formula	system	theory	remark	desorption energy E$_{des}$ of the volatile product [eV]
β-Si3N4(0001) with 6.0 Si-H and 6.0 NH per nm²	etch step (*N)2(*NH)SiH + HF(g) + NH3(g) → (*N)(*NH)SiHF + *NH + NH3(g) (HF breaking the Si-N back bond (to *N), with NH3 as the proton's relay), 1.50 nm² cell	HSE06-D3(BJ)//r2SCAN+rVV10	not checked against measurements; a better way to the gas may need less	0.33